Calculated properties

The reaction MoCp2H2 → MoH(C5H5)2* + H* (MoCp2H2 = bis(cyclopentadienyl)dihydridomolybdenum) on bare Mo(110) (1.12 nm² cell) was studied in rev-vdW-DF2//r2SCAN+rVV10 (remark: r2SCAN+rVV10 missed its lab check on barriers; a lower path may exist; the saddle may be that of another motion), where its apparent activation energy relative to the separated reactants equals -2.91 eV.

the reactant complex of the gas-phase reaction Ru(C2H5)Cp(CO) + SiF(OH)(OSiH3)2 → RuH(OSiF(OSiH3)2)(C2H5)Cp(CO) (singlet; second reactant: a molecular model of a silanol beside a fluoride; surface modeled: silica) was studied in PBE0-D3(BJ)//ωB97X-D3(BJ) (remark: not checked against measurements), where its enthalpy relative to the separated reactants at 298 K equals -43.1 kJ/mol.

barium-doped tetragonal Hf$_{0.5}$Zr$_{0.5}$O$_2$ (space group P42/nmc) with Ba on 3.12% of its cation sites and compensating vacancies on 1.56% of its O sites (in-plane lattice fixed to the polar phase's (111) plane at 0% biaxial strain, most stable orientation of this phase, one Zr$_{16}$Hf$_{15}$BaO$_{63}$ special quasirandom structure) was studied in DFT (PBEsol) (remark: the same calculation in r2SCAN+rVV10 missed its lab check; the tetragonal cell is distorted, and is tetragonal only on average), where its mean strain-clamped static permittivity, electronic plus ionic equals 37.5, its static κ normal to the film at fixed strain, fourfold axis about 55° off the film normal equals 33.3, its ε$_{min}$^S (static, smallest principal value) equals 29.5, its intermediate principal component of the static permittivity tensor (clamped) equals 34.8 and its maximum principal value of the clamped static dielectric tensor (constant strain) equals 48.3.

the gas-phase dissociative ionization e⁻ + B(SiH3)Cl2 → B(SiH3)Cl⁺ + Cl + 2 e⁻ was studied in r2SCAN-D4//ωB97X-D3(BJ) (remark: not checked against measurements), where its reaction threshold energy from thermochemistry at 0 K equals 11.99 eV.

Within PW6B95-D3(BJ)//ωB97X-D3(BJ), the gas-phase silylation SiCl4 + SiHCl3 → Si2Cl6 + HCl (remark: not checked against measurements) is found to have a singlet TS enthalpy relative to isolated reactants (T = 298 K) of 279.5 kJ/mol.

Within r2SCAN+rVV10, a C atom (in C3H9Si; bonded to 3 H and Si; one of 3 alike) of the adsorbed product of the step O-H* + SiMe3(NMe2) → O-SiMe3* + HNMe2 on (111)-oriented TiN with O on every N site of the next growth layer and H attached to one of every three such O atoms (coverage = 1.08/nm2) (remark: an idealized termination; the product may have lower forms) is found to have a r(C-H) of 1.09 Å, a r(C-Si) of 1.86 Å and a z coordinate relative to the highest non-hydrogen atom of the slab without adsorbate of 2.5 Å.

Within HISS, a stack of Al-doped HfO2/SiO2 on Si(001) (interface 2, the first interface of SiO2 with HfO2) (remark: one small model of the interface; the same calculation in HSE06 missed its lab check) is found to have a VBM of a-SiO$_2$ referenced to the VBM of a-HfO$_2$ of -0.34 eV and a conduction band offset, E$_C$(a-HfO$_2$) − E$_C$(a-SiO$_2$) of -1.85 eV.

Within r2SCAN+rVV10, FE Hf$_{0.5}$Zr$_{0.5}$O$_2$(001) (Pca2_1) between Co-terminated CoSi$_2$(001) plates with no voltage across them (8 cation planes thick, ordered alloy, fluorite-type CoSi2 strained to fit the film, abrupt single-domain model, polarization counted from cubic fluorite, polarized from bottom to top, with one O moved from the film's outermost layer into the electrode at the top interface, one per 53 Å², neutral cell) (remark: not checked against measurements; the electrode is strained by up to 5.1%) is found to have a distance between the vacant site and its nearest Zr neighbour in the relaxed structure of 2.12 Å, a distance between the vacant site and its nearest O neighbour in the relaxed structure of 2.40 Å, a distance between the vacant site and its nearest Hf neighbour in the relaxed structure of 1.94 Å, a distance between the vacant site and its nearest Co neighbour in the relaxed structure of 1.61 Å, a distance from the moved O to the nearest Si (after relaxation) of 1.69 Å and a distance from the moved O to the nearest Co (after relaxation) of 1.85 Å.